Computed values

Crystal, Case, Theory, Remark, "Barrier to domain-wall motion in the defect-free reference, same wall area [eV]"
substitutional Zr_Hf defect at the (100) 180° domain wall of Pca2_1 Hf₀.₅Zr₀.₅O₂, "wall preserving the tetragonal pattern and polar-layer registry, alternating cation layers stacked along c, defect of charge 0 at (0, 0, 0) in the nonpolar parent cell, one per 51 Å² of wall, oxygen shifting only within its metal tetrahedron as the wall advances", PBEsol on r²SCAN+rVV10 geometries, not checked against measurements; depends on the cell's width, 0.294